Within PBEsol, Ni6CuAl (P4/mmm) is found to have a lattice parameter along the a axis of 3.502 Å, a c of 7.013 Å, a density ρ of 8.548 g cm⁻³, a mean distance to the closest neighbouring atom of 2.470 Å, a smallest first-neighbour distance of copper of 2.468 Å and a longest Cu bond length in the first coordination shell of 2.476 Å.